First-principles data

Within transition-state theory on rev-vdW-DF2//r2SCAN+rVV10, the reaction O-[C3H9Si]* + InCp → O-In* + [C3H9Si]C5H5 (InCp = (cyclopentadienyl)indium) at a full inhibitor layer of (dimethylamino)trimethylsilane (bound by SiMe3(NMe2) + H* → SiC3H9* + C2H7N; 2.5 per nm²), less one molecule per cell, on amorphous HfO$_2$ surface bearing 6.7 OH groups per nm² (surface cell area 1.19 nm², p = 10 Pa) (remark: not checked against measurements; one patch of a glass that a learned potential made; with estimated vibrations) is found to have a log10 of the net rate per site in s⁻¹ at 150 °C, for this reaction in the absence of competing ones of -22.8, a log10 of the net rate per site in s⁻¹ at 250 °C, for this reaction in the absence of competing ones of -18.3 and a log10 of the net rate per site in s⁻¹ at 350 °C, for this reaction in the absence of competing ones of -15.3.

The reaction RuO4 → RuO3* + O* at a full inhibitor layer of butyltrihydroxysilane (bound by Si(nBu)(OH)3 → SiC4H11O3* + ½ H2; 5.1 per nm²) on bare Ru(0001) surface (surface cell area 1.57 nm², p = 10 Pa) was studied in transition-state theory on r2SCAN+rVV10 (remark: not checked against measurements; from a constrained structure, not a true saddle; other bonds change too; the adsorbed precursor is ionized, so this holds only at about one per cell; with estimated vibrations), where its log10 of the net rate per site in s⁻¹ at 150 °C, for this reaction in the absence of competing ones equals 4.3, its log10 of the net rate per site in s⁻¹ at 250 °C, for this reaction in the absence of competing ones equals 4.3 and its log10 of the net rate per site in s⁻¹ at 350 °C, for this reaction in the absence of competing ones equals 4.2.

The reaction O-H* + SiCl4 → O-SiCl3* + HCl on amorphous Al$_2$O$_3$ surface bearing 7.2 OH groups per nm² (surface cell area 1.11 nm², p = 10 Pa) was studied in transition-state theory on HSE06-D3(BJ)//r2SCAN+rVV10 (remark: r2SCAN+rVV10 missed its lab check on sticking probabilities; a lower path may exist; an adduct forms first, over the path's highest saddle; includes a surface proton's move; one patch of a glass that a learned potential made; other bonds change too; the slab has a lower form), where its log10 of the net rate per site in s⁻¹ at 150 °C, for this reaction in the absence of competing ones equals 4.3, its log10 of the net rate per site in s⁻¹ at 250 °C, for this reaction in the absence of competing ones equals 4.0, its log10 of the net rate per site in s⁻¹ at 350 °C, for this reaction in the absence of competing ones equals 3.5 and its log10 of the net rate per site in s⁻¹ at 450 °C, for this reaction in the absence of competing ones equals 3.1.

Within transition-state theory on HSE06-D3(BJ)//r2SCAN+rVV10, the reaction [C6H5O]* + HfCl4 → Cl* + [C6H5O]HfCl3 at a full inhibitor layer of phenol (bound by phenol + OH* → C6H5O* + H2O; 4.1 per nm²) on amorphous SiO$_2$ surface bearing 4.1 OH groups per nm² (surface cell area 1.45 nm², p = 10 Pa) (remark: not checked against measurements; one patch of a glass that a learned potential made; the slab has a lower form; with estimated vibrations) is found to have a log10 of the net rate per site in s⁻¹ at 150 °C, for this reaction in the absence of competing ones of -23.1, a log10 of the net rate per site in s⁻¹ at 250 °C, for this reaction in the absence of competing ones of -18.9 and a log10 of the net rate per site in s⁻¹ at 350 °C, for this reaction in the absence of competing ones of -16.0.

Within transition-state theory on optB88-vdW//r2SCAN+rVV10, the reaction Hf(NMe2)4 → Hf(NMe2)3* + NMe2* (Hf(NMe2)4 = tetrakis(dimethylamido)hafnium) at a full inhibitor layer of butanoic acid (bound by nPrCOOH → C4H7O2* + ½ H2; 6.1 per nm²), less one molecule per cell, on bare Cu(111) surface (surface cell area 1.48 nm², p = 10 Pa) (remark: not checked against measurements; a higher saddle may lie on the way; a surface atom is drawn up, over an unknown barrier; an unconfirmed saddle; the inhibitors move aside, over an unknown barrier; the product can fall back, so it assumes a further step that takes 1 s; with estimated vibrations) is found to have a log10 of the net rate per site in s⁻¹ at 150 °C, for this reaction in the absence of competing ones of -40.8, a log10 of the net rate per site in s⁻¹ at 250 °C, for this reaction in the absence of competing ones of -36.6 and a log10 of the net rate per site in s⁻¹ at 350 °C, for this reaction in the absence of competing ones of -33.6.

Within transition-state theory on rev-vdW-DF2//r2SCAN+rVV10, the reaction O-H* + Ru(C6H6)(chd) → O-Ru(chd)(C6H6·H)* (Ru(C6H6)(chd) = (benzene)(1,3-cyclohexadiene)ruthenium) on hydroxylated m-ZrO$_2$($\bar{1}$11) slab carrying 4.5 bridging OH per nm² (surface cell area 1.33 nm², p = 10 Pa) (remark: this method missed its lab check on sticking probabilities; a higher saddle may lie on the way; a lower path may exist; the product can fall back, so it assumes a further step that takes 1 s; with estimated vibrations) is found to have a log10 of the net rate per site in s⁻¹ at 150 °C, for this reaction in the absence of competing ones of -19.9, a log10 of the net rate per site in s⁻¹ at 250 °C, for this reaction in the absence of competing ones of -18.9, a log10 of the net rate per site in s⁻¹ at 350 °C, for this reaction in the absence of competing ones of -18.3 and a log10 of the net rate per site in s⁻¹ at 450 °C, for this reaction in the absence of competing ones of -17.9.

The reaction O-H* + Hf(OtBu)4 → O-Hf(OtBu)3* + tBuOH (Hf(OtBu)4 = tetrakis(tert-butoxo)hafnium) on amorphous InGaZnO$_4$ surface bearing 6.9 OH groups per nm² (surface cell area 2.33 nm², p = 10 Pa) was studied in transition-state theory on r2SCAN+rVV10 (remark: this method missed its lab check on sticking probabilities; includes a rearrangement of the surface; one patch of a glass that a learned potential made; the adsorbed molecule has a nearly broken bond; the slab has a lower form), where its log10 of the net rate per site in s⁻¹ at 150 °C, for this reaction in the absence of competing ones equals 4.1, its log10 of the net rate per site in s⁻¹ at 250 °C, for this reaction in the absence of competing ones equals 4.0, its log10 of the net rate per site in s⁻¹ at 350 °C, for this reaction in the absence of competing ones equals 4.0 and its log10 of the net rate per site in s⁻¹ at 450 °C, for this reaction in the absence of competing ones equals 4.0.

The reaction C4H10O3P* + H2O → BuPO3H2 + OH* at a full inhibitor layer of butylphosphonic acid (bound by BuPO3H2 + OH* → PC4H10O3* + H2O; 1.4 per nm²) on amorphous WO$_3$ slab with a surface OH density of 4.1 per nm², modeling the native oxide on tungsten (surface cell area 1.46 nm², p = 10 Pa) was studied in transition-state theory on rev-vdW-DF2//r2SCAN+rVV10 (remark: r2SCAN+rVV10 missed its lab check on layers' densities and losses; an approximate top, which may be no true saddle; an unconfirmed saddle; one patch of a glass that a learned potential made; with estimated vibrations), where its log10 of the net rate per site in s⁻¹ at 150 °C, for this reaction in the absence of competing ones equals -14.0, its log10 of the net rate per site in s⁻¹ at 250 °C, for this reaction in the absence of competing ones equals -10.7, its log10 of the net rate per site in s⁻¹ at 350 °C, for this reaction in the absence of competing ones equals -8.4 and its log10 of the net rate per site in s⁻¹ at 450 °C, for this reaction in the absence of competing ones equals -6.8.

The reaction Ru(EtCp)2 → C14H17Ru* + H* (by C-H scission; Ru(EtCp)2 = bis(ethylcyclopentadienyl)ruthenium) at a full inhibitor layer of butanethiol (bound by BuSH → C4H9S* + H*; 4.4 per nm²) on unpassivated (010)-oriented NiSi (Pnma axes, with b the smallest lattice constant) (surface cell area 1.13 nm², p = 10 Pa) was studied in transition-state theory on optB88-vdW//r2SCAN+rVV10 (remark: not checked against measurements; a surface atom is drawn up, over an unknown barrier; from a constrained structure, not a true saddle; the final products' energy is unknown; the slab has a lower form; with estimated vibrations), where its log10 of the net rate per site in s⁻¹ at 150 °C, for this reaction in the absence of competing ones equals -36.5, its log10 of the net rate per site in s⁻¹ at 250 °C, for this reaction in the absence of competing ones equals -29.8 and its log10 of the net rate per site in s⁻¹ at 350 °C, for this reaction in the absence of competing ones equals -25.2.

The reaction MoCl5 → MoCl4* + Cl* at a full inhibitor layer of acetylacetone (enol) (bound by Hacac + OH* → C5H7O2* + H2O; 3.1 per nm²), less one molecule per cell, on amorphous Ta$_2$O$_5$ surface bearing 4.7 OH groups per nm² (surface cell area 1.27 nm², p = 10 Pa) was studied in transition-state theory on optB88-vdW//r2SCAN+rVV10 (remark: not checked against measurements; a product has no bond to the surface, and might desorb; from a constrained structure, not a true saddle; one patch of a glass that a learned potential made; other bonds change too; the product can fall back, so it assumes a further step that takes 1 s; the reference layer relaxed to a lower form; the slab has a lower form; with estimated vibrations), where its log10 of the net rate per site in s⁻¹ at 400 °C, for this reaction in the absence of competing ones equals 1.2 and its log10 of the net rate per site in s⁻¹ at 550 °C, for this reaction in the absence of competing ones equals -1.5.

The reaction [C4H9S]* + WOCl4 → Cl* + [C4H9S]WOCl3* at a full inhibitor layer of butanethiol (bound by BuSH → C4H9S* + ½ H2; 5.6 per nm²), less one molecule per cell, on pristine (100) surface of TiN (surface cell area 1.78 nm², p = 10 Pa) was studied in transition-state theory on r2SCAN+rVV10 (remark: not checked against measurements; from a constrained structure, not a true saddle; other bonds change too; the adsorbed precursor is ionized, so this holds only at about one per cell; the product can fall back, so it assumes a further step that takes 1 s; the reference layer relaxed to a lower form; the top may be a constrained point on the way into the layer; with estimated vibrations), where its log10 of the net rate per site in s⁻¹ at 250 °C, for this reaction in the absence of competing ones equals 2.1, its log10 of the net rate per site in s⁻¹ at 400 °C, for this reaction in the absence of competing ones equals -1.4 and its log10 of the net rate per site in s⁻¹ at 550 °C, for this reaction in the absence of competing ones equals -3.7.

Within transition-state theory on optB88-vdW//r2SCAN+rVV10, the reaction Ru(EtCp)2 → C14H17Ru* + H* (by C-H scission, on the surface's metal atoms; Ru(EtCp)2 = bis(ethylcyclopentadienyl)ruthenium) at a full inhibitor layer of (dimethylamino)trimethylsilane (bound by SiMe3(NMe2) → SiC3H9* + C2H6N*; 1.2 per nm²) on (110)-oriented W with a (2×1) superstructure of O in threefold hollows (one O per two surface W atoms) (surface cell area 1.70 nm², p = 10 Pa) (remark: not checked against measurements; assumes that the H is carried off; with estimated vibrations) is found to have a log10 of the net rate per site in s⁻¹ at 150 °C, for this reaction in the absence of competing ones of -4.7, a log10 of the net rate per site in s⁻¹ at 250 °C, for this reaction in the absence of competing ones of -3.7 and a log10 of the net rate per site in s⁻¹ at 350 °C, for this reaction in the absence of competing ones of -3.2.

The reaction O-H* + Ru(tmm)(CO)3 → O-Ru(CO)3(tmm·H)* (Ru(tmm)(CO)3 = tricarbonyl(trimethylenemethane)ruthenium) at a full inhibitor layer of 3-hexyne (bound by hexyne + H* → C6H11*; 2.8 per nm²), less one molecule per cell, on wurtzite-structure (B4) CoO(0001) with 5.7 bridging OH per nm², standing in for the native oxide of cobalt (surface cell area 1.40 nm², p = 10 Pa) was studied in transition-state theory on optB88-vdW//r2SCAN+rVV10 (remark: not checked against measurements; the product can fall back, so it assumes a further step that takes 1 s; this method nearly closes the oxide's gap; with estimated vibrations), where its log10 of the net rate per site in s⁻¹ at 150 °C, for this reaction in the absence of competing ones equals -13.4, its log10 of the net rate per site in s⁻¹ at 250 °C, for this reaction in the absence of competing ones equals -13.5 and its log10 of the net rate per site in s⁻¹ at 350 °C, for this reaction in the absence of competing ones equals -13.5.

The reaction HfCl4 → HfCl3* + Cl* at a full inhibitor layer of acetic acid (bound by AcOH → C2H3O2* + ½ H2; 5.2 per nm²) on bare TaN(100) (cubic, distorted) (surface cell area 1.54 nm², p = 10 Pa) was studied in transition-state theory on r2SCAN+rVV10 (remark: not checked against measurements; its electronic state is in doubt; the ideal slab's distortion is peculiar to this cell; the product can fall back, so it assumes a further step that takes 1 s; with estimated vibrations), where its log10 of the net rate per site in s⁻¹ at 150 °C, for this reaction in the absence of competing ones equals -28.2, its log10 of the net rate per site in s⁻¹ at 250 °C, for this reaction in the absence of competing ones equals -25.5 and its log10 of the net rate per site in s⁻¹ at 350 °C, for this reaction in the absence of competing ones equals -23.6.

Within transition-state theory on r2SCAN+rVV10, the reaction O-H* + Zr(NMe2)4 → O-Zr(NMe2)3* + HNMe2 (Zr(NMe2)4 = tetrakis(dimethylamido)zirconium) on amorphous-like RuO$_2$ layer on Ru(0001) with 3.8 surface OH per nm² (modelling Ru's native oxide) (surface cell area 1.57 nm², p = 10 Pa) (remark: this method missed its lab check on sticking probabilities; includes a change of the surface's moments; includes a rearrangement of the surface; one patch of a glass that a learned potential made) is found to have a log10 of the net rate per site in s⁻¹ at 150 °C, for this reaction in the absence of competing ones of 3.7, a log10 of the net rate per site in s⁻¹ at 250 °C, for this reaction in the absence of competing ones of 4.1, a log10 of the net rate per site in s⁻¹ at 350 °C, for this reaction in the absence of competing ones of 4.1 and a log10 of the net rate per site in s⁻¹ at 450 °C, for this reaction in the absence of competing ones of 4.1.

The reaction MoO2Cl2 → MoO2Cl2* (between the inhibitors) at a full inhibitor layer of hexanethiol (bound by HexSH → C6H13S* + ½ H2; 5.9 per nm²), less one molecule per cell, on bare Mo(110) surface (surface cell area 1.54 nm², p = 10 Pa) was studied in transition-state theory on r2SCAN+rVV10 (remark: not checked against measurements; from a constrained structure, not a true saddle; the adsorbed precursor is ionized, so this holds only at about one per cell; the inhibitors move aside, over an unknown barrier; the reference layer relaxed to a lower form; the top may be a constrained point on the way into the layer; with estimated vibrations), where its log10 of the net rate per site in s⁻¹ at 250 °C, for this reaction in the absence of competing ones equals 0.0, its log10 of the net rate per site in s⁻¹ at 400 °C, for this reaction in the absence of competing ones equals -0.1 and its log10 of the net rate per site in s⁻¹ at 550 °C, for this reaction in the absence of competing ones equals -0.1.

Within transition-state theory on r2SCAN+rVV10, the reaction MoCl5 → MoCl4* + Cl* at a full inhibitor layer of bis(dimethylamino)dimethylsilane (bound by SiMe2(NMe2)2 + H* → SiC4H12N* + C2H7N; 2.0 per nm²), less one molecule per cell, on amorphous MoO3 with 4.1 OH per nm² (a model of molybdenum's native oxide) (1.46 nm² cell, gas at 10 Pa) (remark: not checked against measurements; a surface atom is drawn up, over an unknown barrier; one patch of a glass that a learned potential made; the product can fall back, so it assumes a further step that takes 1 s; the reference layer relaxed to a lower form; the top may be a constrained point on the way into the layer; with estimated vibrations) is found to have a log10 of the net rate per site in s⁻¹ at 250 °C, for this reaction in the absence of competing ones of -2.7, a log10 of the net rate per site in s⁻¹ at 400 °C, for this reaction in the absence of competing ones of -4.8 and a log10 of the net rate per site in s⁻¹ at 550 °C, for this reaction in the absence of competing ones of -6.4.

Within transition-state theory on rev-vdW-DF2//r2SCAN+rVV10, the reaction Ge-H* + MoO2Cl2 → Ge-MoO2Cl* + HCl on H/Ge(100)-(2×1) at one H per dimer atom (surface cell area 1.28 nm², p = 10 Pa) (remark: this method missed its lab check on sticking probabilities; with estimated vibrations) is found to have a log10 of the net rate per site in s⁻¹ at 150 °C, for this reaction in the absence of competing ones of -8.0, a log10 of the net rate per site in s⁻¹ at 250 °C, for this reaction in the absence of competing ones of -6.5, a log10 of the net rate per site in s⁻¹ at 350 °C, for this reaction in the absence of competing ones of -5.4 and a log10 of the net rate per site in s⁻¹ at 450 °C, for this reaction in the absence of competing ones of -4.5.

The reaction [C4H9S]* + MoCl5 → Cl* + [C4H9S]MoCl4 at a full inhibitor layer of butanethiol (bound by BuSH + NH2* → C4H9S* + NH3; 3.4 per nm²) on NH$_2$/H-terminated Si(100)-(2×1) (one of each per dimer, all NH$_2$ on the same side of the dimer row) (surface cell area 1.18 nm², p = 10 Pa) was studied in transition-state theory on optB88-vdW//r2SCAN+rVV10 (remark: not checked against measurements; with estimated vibrations), where its log10 of the net rate per site in s⁻¹ at 250 °C, for this reaction in the absence of competing ones equals -4.8, its log10 of the net rate per site in s⁻¹ at 400 °C, for this reaction in the absence of competing ones equals -4.2 and its log10 of the net rate per site in s⁻¹ at 550 °C, for this reaction in the absence of competing ones equals -3.8.